Calculated properties

compound, theory, Hirshfeld partial charge on the Co atom of the first product [e], newly formed O–H bond distance in product 2 [Å], Mayer bond index for the O-H bond formed in the second product, Hirshfeld charge at the O center of the second product [e]
formation of Co(PF3)4 and H2O from CoH(PF3)4 and OH via gas-phase abstraction, ωB97X-D3(BJ), -0.24, 0.96, 1.00, -0.33